* ordered Mg2.5Cd2.5Y (Pmma), superlattice, 2/2 stacking: PET-OMat-S (machine-learned potential) average volume per atom 23.8 A^3/atom
* Ni3HgAlGa (Pmmm), superlattice, 1/1 stacking: GGA-PBEsol average volume per atom 12.9 A^3/atom